Computed values

Formula & Symmetry & Theory & Result \\
\hline
cubic ScPdCuAl & #216 & DFT-r2SCAN & 3p-projected electron count per Al site in the occupied bands 2.7; DOS-weighted average of E − E$_{F}$ over occupied Al 3p states -2.97 eV \\
Sr3SnBr4F4 & P4mm & DFT-HSE06 & calculated energy band gap 3.8 eV \\
Y6Ni2Pt & Immm & DFT-r2SCAN & ħω_p (intraband, unscreened) 1.63 eV; lowest principal unscreened plasma frequency 1.30 eV; lowest plasmon frequency 12.07 eV; localized surface plasmon resonance quality factor −ε$_{1}$/ε$_{2}$ at 633 nm 0.11; solar absorptance at zero transmittance 43 %; T$_{vis}$ of a 10 nm film 25 % \\
Y5Co2Sb & Fmmm & DFT-r2SCAN & maximum sphere-projected spin moment 1.42 Bohr magnetons; energy of the lowest competing magnetic order relative to the lowest altermagnetic order -31 meV per magnetic atom \\
cubic Sr$_{2}$Ca$_{6}$PtAg & #225 & DFT-r2SCAN & reflectivity at 450 nm 57 %; reflectivity at 550 nm 64 %; reflectivity at 633 nm 64 %; reflectivity at 650 nm 64 % \\
Ra2LuNbO6 & Fm-3m & r2SCAN + SOC & valence-band spin-splitting energy 0.00 meV; spin-splitting coefficient α$_{VB}$ 0.00 eV Å; CB spin splitting 0.00 meV; CB spin-splitting coefficient α 0.00 eV Å \\
RhIrO4 & Cmmm & DFT-r2SCAN & density of states at the Fermi level 0.40 per eV per atom \\
cubic calcium scandium oxide (CaSc$_{2}$O$_{4}$) & #227 & DFT-r2SCAN & η of the EFG at O 0.00; modulus of the oxygen nuclear quadrupole coupling e²Qq/h 1.12 MHz; highest nuclear quadrupole resonance frequency of oxygen 0.336 MHz \\
LaYPt2 & Amm2 & DFT-r2SCAN & spectral position of the reflectivity minimum 690 nm; R$_{min}$ at the reflectivity dip 34 % \\
monoclinic Cs$_{2}$Ce$_{2}$PuSe$_{6}$ & #12 & r2SCAN+rVV10 & Ce-5d N(E$_{F}$) per eV per Ce atom 0.030; Ce-4f N(E$_{F}$) per eV per Ce atom 4.68; Pu-6d N(E$_{F}$) per eV per Pu atom 0.008; Pu-5f N(E$_{F}$) per eV per Pu atom 3.80; Se-4p N(E$_{F}$) per eV per Se atom 0.036 \\
orthorhombic ordered BaMg$_{0.75}$Zn$_{0.25}$ & #25 & DFT-r2SCAN & net magnetic moment μ 0.1 Bohr magnetons per atom \\
monoclinic La$_{8}$Zn$_{2}$Al & #12 & DFT-r2SCAN & density of states at the Fermi level 0.96 per eV per atom \\